We ran LDA on (Al + V)-doped rutile TiO2 (16-f.u. cell, Ti sites substituted with 1 Al and 1 V) (stress-free monoclinic cell (Cm), most stable ordering examined, axes of the rutile prototype with a ≤ b, constant-strain values for one domain at 0 K) (remark: the same calculation in r2SCAN+rVV10 missed its lab check; the cell is polar, so this may be a frozen ferroelectric's response; undoped rutile TiO2 comes out much too soft) and found that its lowest principal static dielectric constant is 117, its middle eigenvalue of ε_static is 142 and its highest principal value of the static permittivity tensor is 194.
We ran r2SCAN on wurtzite AlN with In on 8.33% of the cation sites ((0001) film at 0% biaxial strain, one quasi-random Al44In4N48 cell, uniform polarization reversal through the layered hexagonal structure) (remark: the same calculation in r2SCAN+rVV10 missed its lab check; real films switch at far lower fields) and found that its intrinsic coercive field from the maximum slope of the switching path, forward is 38.8 MV/cm and its intrinsic switching field from the maximum slope of the energy path, backward is 38.8 MV/cm.
When Sc in place of Al paired with Sc in place of Al at the 180° domain wall on (21-30) in wurtzite AlN (an IDB* with a kink every 2½ cells, whose step moves those kinks, charge 0, defect at (0.333, 0.667, 0) and (-0.667, 0.667, 0) of the non-polar parent's cell, one defect per 82 Å² of wall) is calculated with r²SCAN+rVV10, the minimum Sc bond length at the lowest-energy domain-wall site is 2.01 angstrom, the QTAIM (Bader) net charge of Sc at its lowest-energy position at the domain wall is 1.87 e, the minimum Sc bond length in the lower-energy domain is 2.02 angstrom and the Bader charge of Sc in its preferred domain is 1.87 e.
We ran RPBE on adsorbed F atom on the bare (110) surface of niobium (0.81 adsorbates per nm²) (remark: the same calculation in r2SCAN+rVV10 missed its lab check) and found that its adsorption energy (negative if bound) is -5.33 eV and its energy of adsorption from half an isolated F2 molecule is -4.35 eV.